According to BEEF-vdW, the β-barium hexafluorozirconate(110) surface (12.6 Å slab) has an ionization potential of 8.62 eV. At the rVV10 level, the (111) surface of Ba2OsH6 (Fm-3m) (18.4 Å film) shows an ionization potential of 2.74 eV. According to r2SCAN, the Y$_2$LuScO$_6$(11-20) surface (P-6m2) (5.4 Å slab) has an ionization potential of 4.51 eV. At the PBEsol level, the (100) surface of RbIO2F2 (Pca21) (4.2 Å film) shows an ionization potential of 6.81 eV. At the r2SCAN level, the ordered Cd$_{0.6}$Zn$_{0.4}$S(100) surface (Imm2) (5.9 Å slab) shows an ionization potential of 6.14 eV. At the PBEsol level, a sheet of HfZrS6 (remark: doubtful) shows an ionization potential of 5.94 eV. According to WC, the (100) surface of GaAlN2 (Pna21) (8.2 Å film) has an ionization potential of 5.70 eV. At the SCAN+rVV10 level, a 2D slab of ordered In$_{0.25}$Ga$_{0.75}$Se (Cm) (layer count 2) (remark: doubtful) shows an ionization potential of 5.90 eV.